{"formula": "α-cristobalite SiO2(101) slab bearing 4.9 single silanols (≡Si-OH) per square nanometer of surface", "case": "band of the O-H stretch of OH bonded to Hf (the 3rd highest in wavenumber of 3 such; one mode per cell) at the reacting site before the step Hf-O-H* + AlMe3 → Hf-O-AlMe2* + CH4 (earlier: HfCl4 binds at O-H and loses Cl as HCl, then H2O replaces the grafted group's Cl with OH, releasing HCl (three times)), cell covering 1.6 square nanometres", "xc": "GGA-PBEsol", "remark": "not checked against measurements; rough, from few k-points", "infrared intensity (per cell, summed over both in-plane directions) [km/mol]": 51}